Computed values

[optB88-vdW//rev-vdW-DF2] surface reaction CHC(O)CHC(CH)O* + O* ⟶ CHC(O)CC(CH)O* + OH* on the Ir(100) slab (remark: the same calculation in rev-vdW-DF2 missed its lab check): activation barrier from the separately adsorbed reactants = 1.64 eV